Calculated properties

compound & space group & system & method & remark & result \\
\hline
cubic PtTa & Pm-3m, #221 & - & DFT (r2SCAN) & - & reflectivity at 589 nm 82.67 %; k at 589 nm 3.527 \\
monoclinic NbSnSe₄ & C2/m, #12 & - & rev-vdW-DF2 & - & reflectivity at 589 nm 34.02 %; n(589 nm) 2.520; k at 589 nm 1.699; n(193 nm) 1.165; k at 193 nm 2.374 \\
tetragonal MgNi₅As & P4/mmm, #123 & - & DFT (r2SCAN) & - & reflectivity at 589 nm 64.42 %; n(589 nm) 2.304; k at 589 nm 3.871; n(193 nm) 1.358; k at 193 nm 1.824 \\
La2PdAs2 & P63/mmc & at 1.5 GPa & DFT (r2SCAN) & - & reflectivity at 589 nm 36.07 %; n(589 nm) 3.091; k at 589 nm 1.613; n(193 nm) 1.875; k at 193 nm 2.159 \\
monoclinic TiCs₂F₂I₄ & C2/m, #12 & - & DFT (r2SCAN) & - & reflectivity at 589 nm 9.131 %; n(589 nm) 1.852; k at 589 nm 0.137; n(193 nm) 2.247; k at 193 nm 0.879 \\
tetragonal PdCoAs & P4/nmm, #129 & - & DFT-PBEsol & - & reflectivity at 589 nm 51.15 %; k at 589 nm 2.926; n(193 nm) 1.979; k at 193 nm 1.970 \\
tetragonal In₄IrSc₅ & P4/mmm, #123 & +0.5% biaxial strain in the (001) plane & SCAN+rVV10 & - & reflectivity at 589 nm 51.48 %; n(589 nm) 3.360; k at 589 nm 2.948; n(193 nm) 0.813; k at 193 nm 2.318 \\
AlB2-type tantalum diboride & - & +3% biaxial strain in the (10-10) plane & DFT (LDA) & - & reflectivity at 589 nm 71.36 %; n(589 nm) 1.893; k at 589 nm 4.251; n(193 nm) 2.176; k at 193 nm 2.031 \\
rhombohedral ZrBi₂CaO₆ & R3, #146 & at 8 GPa & HSE06+BSE & - & reflectivity at 589 nm 19.47 %; n(589 nm) 2.580 \\
orthorhombic NbZrCN & Pmma, #51 & +1% biaxial strain in the (001) plane & LAK & - & reflectivity at 589 nm 39.37 %; n(589 nm) 2.295; k at 589 nm 2.070; n(193 nm) 2.178; k at 193 nm 2.289 \\
CsCd4Bi3 & P4/mmm & - & DFT-PBEsol & doubtful: it relaxed to a cell whose proportions differ from the given one's by over 8% & reflectivity at 589 nm 54.36 %; n(589 nm) 3.646; k at 589 nm 3.220; n(193 nm) 0.520; k at 193 nm 1.624 \\
monoclinic In₅BAs₆ & Pm, #6 & +2% biaxial strain in the (001) plane & DFT-PBEsol & - & reflectivity at 589 nm 40.59 %; n(589 nm) 3.937; k at 589 nm 1.461; n(193 nm) 0.974; k at 193 nm 2.316 \\
tetragonal CuPN₂ & I-42d, #122 & -0.8% uniaxial strain along [001] & HSE06+BSE & - & reflectivity at 589 nm 17.22 %; n(589 nm) 2.419 \\
Ni2In & Cmcm & +1.5% uniaxial strain along [100] & DFT (r2SCAN) & - & reflectivity at 589 nm 55.95 %; n(589 nm) 1.863; k at 589 nm 2.953; n(193 nm) 1.352; k at 193 nm 2.265 \\
rhombohedral H₆NiO₃F₃ & R3m, #160 & - & HLE17 & - & reflectivity at 589 nm 6.420 %; n(589 nm) 1.432; k at 589 nm 0.454; n(193 nm) 1.111; k at 193 nm 0.035 \\
rhombohedral SnMnAgTlCl₆ & R3, #146 & on the lattice of TlAgMnSnBr6 & DFT (r2SCAN) & - & reflectivity at 589 nm 11.83 %; n(589 nm) 2.049; k at 589 nm 0.000; n(193 nm) 1.908; k at 193 nm 1.224 \\